{"formula": "Rb2ThF6", "sg": "P-62m, no. 189", "case": "ion: F, by: vacancy", "xc": "the learned potential PET-MAD (on structures that it relaxed and DFT didn't)", "F vacancy migration barrier from a machine-learned potential [eV]": 0.21, "E_m(V_F) for 3D percolation (MLIP) [eV]": 0.93}
{"formula": "Na2PdAs2", "sg": "Cmcm, no. 63", "xc": "hybrid DFT (HSE06)", "calculated band-gap energy [eV]": 0.8}
{"formula": "alpha-AgGaO2", "sg": "R-3m", "xc": "DD-r²SCANH with spin-orbit coupling", "difference between the lowest direct and fundamental band gaps (E_dir − E_g) in DD-r2SCANH [eV]": 1.38}
{"formula": "SmNiGe", "sg": "I41md", "xc": "DFT (PBEsol)", "V/N [Å3/atom]": 19}
{"formula": "Y2Co2I", "sg": "P-6m2, no. 187", "case": "face: (0 0 1)", "xc": "DFT (r2SCAN)", "weighted surface energy γ̄ (Wulff shape) [J/m2]": 0.65, "area fraction of the dominant facet family in the Wulff shape [%]": 58, "flatness of the Wulff construction": 3.11, "elongation ratio of the Wulff shape": 1, "sphericity of the equilibrium crystal shape": 0.76, "A({0001})/A_total from the Wulff construction [%]": 58}
{"formula": "MgNiSi", "sg": "P4/nmm, no. 129", "xc": "DFT (r2SCAN)", "net magnetization [μ_B/atom]": 0.0}
{"formula": "AcPd2Pb", "sg": "Pmma, no. 51", "xc": "r²SCAN+rVV10", "V/N [Å3/atom]": 24}
{"formula": "GaP, doped with 10^17 cm⁻³ Be, grown at 900 °C with anion share 0.6", "xc": "r²SCAN", "log₁₀ of the valence-band hole concentration in cm⁻³": 16.98, "acceptor level measured from the valence-band edge [eV]": 0.0392, "supersaturation (μ − μ_sat) [eV]": -1.24}
{"formula": "W2SeS3", "sg": "P-3m1", "xc": "r²SCAN+rVV10", "V/N [Å3/atom]": 19}
{"formula": "GdNiGa4", "sg": "Cmcm, no. 63", "xc": "DFT (r2SCAN)", "density [g/cc]": 8.07, "energy relative to competing phases [meV/atom]": 9, "crystal binding energy relative to isolated atoms [eV per atom]": 3.89, "total DOS at the Fermi energy [per eV per atom]": 0.30}
{"formula": "bromine on the (111) silicon face of zinc-blende SiC with −1.4% applied strain", "xc": "DFT (PBEsol)", "remark": "counted from the hydrogen-terminated face", "surface stress change Δτ [N/m]": -10.6}
{"formula": "Bi2GeTe4", "sg": "R-3m", "case": "compare: mixture", "xc": "RPBE against the same mixture", "RPBE energy relative to the mixture of competing phases [meV/atom]": 28}
{"formula": "ZnBeS2", "sg": "I-42d, no. 122", "case": "Li_Be defect", "xc": "r²SCAN, against HSE06's band edges", "acceptor transition level of the dopant relative to the valence-band maximum [eV]": 0.49, "deepest defect energy level (above the VBM or below the CBM, whichever is closer) [eV]": 0.49}
{"formula": "scandium orthoaluminate perovskite", "sg": "Pnma, no. 62", "xc": "DFT (PBEsol)", "net magnetization [μ_B/atom]": 0.0}
{"formula": "Sr3IrC(010)", "sg": "Cmcm, no. 63", "xc": "r²SCAN+rVV10", "surface energy [J/m2]": 0.4}
{"formula": "ScZr2Po3Te3(0001)", "sg": "P-31m, no. 162", "xc": "r²SCAN+rVV10", "surface energy [J/m2]": 0.2}